## cubic ScN, (110) face, 9.6 Å thick film
RPBE results
remark: doubtful: it includes the strain energy of another functional's geometry
E_surf: 2.39 J m⁻²

## alpha-GeTe in R3m, #160, (11-20) face, 6.3 Å thick film
DFT (LDA) results
E_surf: 0.54 J m⁻²

## Pb6S5Se in P-3m1, (10-10) surface, 11.1 Å film
DFT-PBE results
E_surf: 0.36 J m⁻²

## chalcopyrite CuGaSe2 in I-42d, (110) surface, 4.0 Å film
PET-MAD-S 1.6+D3(BJ) (machine-learned potential) results
E_surf: 0.51 J m⁻²

## monoclinic MgAl in P2/m, #10, (001) face, 15.1 Å thick film
EAM (force field) results
E_surf: 0.62 J m⁻²

## orthorhombic GeSiO4 in Cmmm, #65, (010) face, 12.3 Å thick film
DFT-r2SCAN results
E_surf: 1.23 J m⁻²

## trigonal Ag2In3 in P-3m1, #164, (0001) face, 11.7 Å thick film
DFT (LDA) results
remark: doubtful: it includes the strain energy of another functional's geometry
E_surf: 0.66 J m⁻²

## β-CoGa, (110) face, 8.2 Å thick film
r²SCAN+rVV10 results
remark: doubtful: it includes the strain energy of another functional's geometry
E_surf: 2.04 J m⁻²

## trigonal BaAg2S2 in P-3m1, #164, (11-20) face, 8.6 Å thick film
DFT-PBE results
remark: doubtful: it includes the strain energy of another functional's geometry
E_surf: 0.40 J m⁻²

## wurtzite CdS in P63mc, (11-20) surface, 8.4 Å film
PW91 results
remark: doubtful: it includes the strain energy of another functional's geometry
E_surf: 0.33 J m⁻²

## 2H-BaMnO3 in P63/mmc, #194, (11-20) face, 8.6 Å thick film
DFT-PBE results
remark: not the ground state
E_surf: 0.75 J m⁻²

## V2CAs in P63/mmc, (11-20) surface, 6.1 Å film
DFT-PBEsol results
E_surf: 2.56 J m⁻²

## trigonal WSiC2 in P3m1, #156, (11-20) face, 6.2 Å thick film
DFT-PBEsol results
E_surf: 2.22 J m⁻²

## rhombohedral GeSb2Te4 in R-3m, #166, (10-11) face, 7.3 Å thick film
DFT-PBEsol results
E_surf: 0.34 J m⁻²

## rock-salt TiN in Fm-3m, (110) surface, 6.0 Å film
DFT-PBE results
E_surf: 2.69 J m⁻²

## rhombohedral NaBiS2 in R-3m, #166, (11-20) face, 4.0 Å thick film
DFT (LDA) results
remark: doubtful: it includes the strain energy of another functional's geometry
E_surf: 0.40 J m⁻²

## trigonal Au3In2Ga4 in P-3m1, #164, (0001) face, 10.8 Å thick film
MACE-MPA-0 (machine-learned potential) results
E_surf: 0.46 J m⁻²

## CoNiB in Ima2, (010) surface, 9.8 Å film
SevenNet-l3i5 (machine-learned potential) results
E_surf: 3.07 J m⁻²

## rutile MoO2 in P42/mnm, (001) surface, 5.4 Å film
r²SCAN+rVV10 results
remark: doubtful: it includes the strain energy of another functional's geometry
E_surf: 1.55 J m⁻²

## Si3CGe2 in Imm2, (100) surface, 7.2 Å film
PET-MAD-S 1.6 (machine-learned potential) results
E_surf: 1.20 J m⁻²

## Zr3Te2S in R32, (10-10) surface, 9.2 Å film
DFT-PBE results
E_surf: 1.03 J m⁻²

## rock-salt TiC, (001) face, 8.6 Å thick film
DFT-PBEsol results
E_surf: 1.91 J m⁻²
measured: TiC (Fm-3m): mean surface energy = 1.19 J/m² (polycrystal)

## alpha-Ti, (0001) face, 4.6 Å thick film
MACE-MPA-0 (machine-learned potential) results
E_surf: 1.77 J m⁻²
measured: Ti (P63/mmc): mean surface energy = 1.7 J/m²

## L10 MgIn, (110) face, 6.9 Å thick film
DFT (LDA) results
E_surf: 0.70 J m⁻²